DFT results

Task: estimate the PBE0-D3(BJ) result for the gas-phase reaction SbEt3 + HF → SbEt2F + C2H6 (remark: not checked against measurements).
Answer: enthalpy change of the reaction at 298 K -74.8 kJ mol⁻¹ and ΔrS(298 K, 1 bar) 21 J/(mol K)

Task: estimate the r2SCAN-D4//ωB97X-D3(BJ) result for the silyl-transfer reaction Si(CH3)4 + SiH4 → CH3Si(CH3)2SiH3 + CH4 in the gas phase (remark: not checked against measurements).
Answer: ΔH of reaction at 298 K 0.7 kJ mol⁻¹

Q: What does rev-vdW-DF2//PBE0-D3(BJ) give for the gas-phase reaction SiCl3OC(CH3)(CHC(CH3)(O)) → SiCl3OC(CH3)(CHC(CH2)(O)) + H (remark: not checked against measurements)?
A: The molar reaction enthalpy at 298 K is 373.1 kJ mol⁻¹.

Task: estimate the PBE0-D3(BJ) result for the gas-phase reaction AlMe2(OiPr) + NH3 → AlMe2(NH2) + iPrOH (remark: not checked against measurements).
Answer: enthalpy change of the reaction at 298 K 41.7 kJ mol⁻¹ and ΔrS(298 K, 1 bar) 16 J/(mol K)